First-principles data

transition-state theory on rev-vdW-DF2//r2SCAN+rVV10 run on amorphous SiO2 with 4.1 OH per nm², reaction O-H* + Ru(tmm)(CO)3 → O-Ru(CO)3(tmm·H)* (Ru(tmm)(CO)3 = tricarbonyl(trimethylenemethane)ruthenium) at a full inhibitor layer of acetic acid (bound by AcOH + OH* → C2H3O2* + H2O; 3.4 per nm²), 1.45 nm² cell, gas at 10 Pa (remark: not checked against measurements; an unconfirmed saddle; one patch of a glass that a learned potential made; the product can fall back, so it assumes a further step that takes 1 s; the slab has a lower form; with estimated vibrations) finished: log10 of the net rate per site in s⁻¹ at 150 °C, ignoring competing reactions = -27.1, log10 of the net rate per site in s⁻¹ at 250 °C, ignoring competing reactions = -24.6, log10 of the net rate per site in s⁻¹ at 350 °C, ignoring competing reactions = -23.0
HSE06 on r2SCAN geometries run on amorphous multicomponent oxide with In, Ga and Zn cations in a mole ratio of 2:1:3, In atom (bonded to 6 O; 3.59 Å from the defect) at interstitial H (charge -1; as H on metal; nearest metals Zn at 1.7 Å, In at 2.0 Å, Zn at 3.0 Å, In at 3.0 Å and Zn at 3.5 Å) (remark: such values missed their lab check, which had only other elements; a learned potential made the glass; usually not the lowest form at this charge) finished: ¹¹⁵In C_Q = 110 MHz
LDA run on perovskite SrHfO₃ with 1 Ga substituting for Hf and 1 H interstitial per 8 formula units, minimum-energy configuration among those sampled, fully optimized, P1 symmetry, a ≤ b ≤ c in pseudocubic notation, monodomain, clamped-cell response at 0 K (remark: the same calculation in r2SCAN+rVV10 missed its lab check) finished: lowest eigenvalue of ε(0) = 23.6, intermediate principal static dielectric constant = 25.2, maximum principal static relative permittivity = 31.9
B2GP-PLYP-D3(BJ)//ωB97X-D3(BJ) run on gaseous WO2(OiPr)2, name: diisopropoxodioxotungsten (remark: not checked against measurements; spin-contaminated) finished: IE_v = 10.59 eV
r2SCAN with semicore states run on low-density amorphous structure of InGaZnO₄ at 5.53 grams per cubic centimetre, O atom (bonded to 2 In, 1 Ga and 1 Zn at 1.86 to 2.22 Å), sample 3, generated by quenching, no defect introduced (remark: such values missed their lab check; a learned potential made the glass) finished: ¹⁷O quadrupolar coupling constant C_Q = -3.36 MHz
r2SCAN+rVV10 run on CF₃COOH on θ = 0.5 ML O (threefold hollows, 2×1) on W(110), adsorbed as the whole molecule, 0.88 per square nanometre finished: E_def(surface) = 0.44 eV, ΔE_def of the adsorbate = 3.58 eV, ΔE_int of the deformed adsorbate and slab = -5.54 eV, nonlocal dispersion contribution to the adsorption energy = -0.53 eV
rev-vdW-DF2 run on one antimony atom incorporated on the niobium sublattice of NbSi₂ at 1.2 Å below the silicon-terminated (101̄2) face, optimized geometry has Sb off its nominal site (remark: this method missed its lab check on pure metals) finished: E_subst for Sb replacing Nb, with μ(Sb) = E(SbH₃, gas) − (3/2)E(H₂, gas) and μ(Nb) = E(solid Nb) per atom = 0.28 eV
PBEsol (partly with r2SCAN force constants) + T-matrix and Boltzmann transport run on monoclinic ZrO₂, point defect Al_Zr, -1 charge state, 1 × 10²⁰ defects per cm³, excluding scattering by free carriers, isotropic average (remark: the same calculation in r2SCAN missed its lab check on dopants that give free carriers; the defect's scattering is probably a little low; the host's anharmonic force constants fit less well than usual) finished: κL (300 K, defect IFC perturbation only) = 9.09 W/(m·K)
r²SCAN run on amorphous multicomponent oxide with In, Ga and Zn cations in a mole ratio of 1:2:1, O atom (bonded to 1 Ga and 2 Zn; 3.92 Å from the defect) at an O vacancy (charge +2; the missing O was bonded to 2 Ga and 1 Zn; nearest metals Zn at 2.2 Å, Ga at 2.3 Å, Ga at 2.3 Å, Ga at 3.0 Å and Ga at 3.2 Å) (remark: not checked against measurements; a learned potential made the glass; without the cell's charged background, about 0.2 eV higher per unit of positive charge; with the core hole its sign may differ) finished: initial-state ΔBE(O 1s) vs. the O mean in the defect-free film = -0.23 eV, initial-state contribution to the O 1s binding energy shift, referenced to the same atom with no defect present = 0.14 eV
r2SCAN+rVV10 run on a free-standing (101) film of 8 cation layers cut from polar orthorhombic (Pca21) HfO2, polar axis c, with 1 × (F⁻ added on the positive face and H⁺ added on the negative face) per 36 Å² cell (remark: not checked against measurements) finished: ⟨M–O⟩ bond length of 2-coordinated O at the negative polar (P⁻) termination = 1.97 Å, average Bader charge of O bonded to 2 cations at the negative polar face = -1.25 e, ⟨M–O⟩ bond length of 3-coordinated O at the negative polar (P⁻) termination = 2.13 Å, average Bader charge of O bonded to 3 cations at the negative polar face = -1.32 e, mean bond length ⟨d⟩ between OH and its 2 cation neighbours on the face with negative bound charge = 2.22 Å, mean net charge from Bader analysis of OH with 2 cation neighbours on the polarisation's negative face = -0.70 e
rev-vdW-DF2 run on HCOO/Mo(321), A = 1.11 nm² (remark: at best metastable in rev-vdW-DF2; a forced packing, past saturation) finished: mean formation energy per adsorbate at 13.5 per nm², referenced to H₂O(g), CH₄(g) and H₂(g) = 1.25 eV
ωB97X-D3(BJ) run on gaseous InCl2(OSiH3), name: dichloro(siloxo)indium finished: shortest distance from the central indium atom to a ligand chlorine atom = 2.279 Å, max. central atom-ligand distance d(In-Cl) = 2.289 Å, indium–oxygen distance = 1.949 Å, chlorine–indium–chlorine angle = 122 deg, smallest Cl–In–O valence angle = 118 deg, widest Cl–In–O angle = 120 deg